Computed values

According to r²SCAN, a suspended 1.07 nm diameter [110]-oriented nanowire of zirconium mononitride (#225) (24 atoms/cell, cell formula Zr$_{12}$N$_{12}$) (remark: magnetic here, unlike the bulk, perhaps spuriously) has a max. site magnetic moment of 0.49 Bohr magnetons, a minimum atomic magnetic moment m$_{min}$ (negative when opposite to the largest moment) of -0.46 Bohr magnetons and a net magnetic moment per 24-atom cell (sum of atomic moments) of 0.15 Bohr magnetons.
According to r2SCAN on HSE06 geometries, the (In$_\text{Hf}$ + Ta$_\text{Hf}$) complex in monoclinic hafnia (charge +1, spin 1/2, about C1 symmetry, nucleus: Hf with 7 O at 2.04 to 2.23 Å, 2.23 Å from the atom with the most spin) has a ∫(ρ↑ − ρ↓) dV over the atom's Voronoi cell of -0.012 electrons.